formula & system & method & remark & log10 of the rate constant of crossing the barrier in s⁻¹ (from the adsorbed state, 300 °C) & log10 of the rate constant of crossing the barrier in s⁻¹ (from the adsorbed state, 400 °C) \\
\hline
hydroxylated α-cristobalite SiO$_2$(101) with 4.9 single silanols per nm² & reaction O-VO(OiPr)2* + H2O → O-V(OH)2(OiPr)2* (addition across a double bond; following O-H* + VO(OiPr)3 → O-VO(OiPr)2* + iPrOH; the grafted V is bonded to one O of the surface), 1.63 nm² simulation cell & transition-state theory on ωB97M-V//r2SCAN+rVV10 & not checked against measurements; a higher saddle may lie on the way & 0.2 & 1.9 \\